Calculated properties

compound  symmetry  theory  elastic stiffness constant C33 [GPa]  elastic stiffness constant C44 [GPa]  Poisson's ratio (Voigt–Reuss–Hill average)  longitudinal sound velocity vl (polycrystalline) [km s⁻¹]  S-wave velocity of the polycrystalline material [km s⁻¹]  Debye temperature from elastic constants [K]
RbLiPdF6  P312  DFT (PBEsol)  44.40  13.46  0.305  3.467  1.837  241.3
K6 O2 Se1  No. 162  DFT (PBEsol)  21.17  9.39  0.310  3.582  1.880  198.6
B1 Ga1 Ta4  No. 124  DFT (PBEsol)  385.3  166.0  0.240  5.268  3.082  413.2
TiMoN  P4/nmm  DFT (r2SCAN)  490.1  111.9  0.278  7.712  4.275  622.8